Calculated properties

## Sr6TaO8 (space group Fm-3m, cubic)
SOGGA results
mean density of states in a window of roughly ±0.4 eV centred on EF: 0.310 states/eV per atom

## Sr4Ca4Mg3Ag (space group P1, triclinic), under an applied pressure of 1 GPa
r2SCAN results
remark: doubtful: the cells may differ in a second way, such as a distortion that only some of them made, so their differences needn't come from the stated change
mean density of states in a window of roughly ±0.4 eV centred on EF: 0.890 states/eV per atom

## TiP4 (space group Cmmm, orthorhombic)
HISS+SOC results
mean density of states in a window of roughly ±0.4 eV centred on EF: 0.295 states/eV per atom

## PbSn2HgTe4 (space group Imma, orthorhombic), Imma atomic arrangement with 46% mixed pairs
PBEsol results
mean density of states in a window of roughly ±0.4 eV centred on EF: 0.360 states/eV per atom
energy difference ΔE with respect to the P2/m ordered configuration: -0.150 meV per atom

## In2GaSb3 (space group C2/m, monoclinic)
HSE06 results
mean density of states in a window of roughly ±0.4 eV centred on EF: 0.279 states/eV per atom

## Hf5ZrMnMg5 (space group Imm2)
HSE06 results
mean density of states in a window of roughly ±0.4 eV centred on EF: 0.459 states/eV per atom

## bilayer nickelate La326, +2.4% biaxial strain parallel to (001)
GAM results
mean density of states in a window of roughly ±0.4 eV centred on EF: 0.751 states/eV per atom

## Sc2Ni9Ga (space group P4/mmm), +2.4% biaxial strain in the (001) plane
PBEsol results
remark: doubtful: the run may have ended in a false, metastable or unconverged electronic or spin state
mean density of states in a window of roughly ±0.4 eV centred on EF: 1.101 states/eV per atom
max. atomic spin moment ms: 0.000 μ_B
strain energy: 7.604 meV per atom
average in-plane stress (σxx + σyy)/2 (tensile > 0): 3.421 GPa